Calculated properties

[r²SCAN ΔSCF on r²SCAN+rVV10 geometries] amorphous SiO₂ with 4.1 OH groups/nm², C atom (in a molecule with no bond to the surface; bonded to 3 H and Hf; C-Hf 2.24 Å) of intact adsorbed HfCp2Me2, adsorbed at a surface density of 0.69 × 10¹⁴ per cm² (remark: not checked against measurements; one small patch, and a learned potential made the glass; the surface is metastable, as it has a lower form): core-level C 1s binding-energy shift (relative to C bonded to 3 H and Hf in gaseous HfCp2Me2) = -0.47 eV, initial-state part of the C 1s shift (relative to C bonded to 3 H and Hf in gaseous HfCp2Me2) = 0.35 eV, final-state (screening) part of the C 1s shift (relative to C bonded to 3 H and Hf in gaseous HfCp2Me2) = -0.82 eV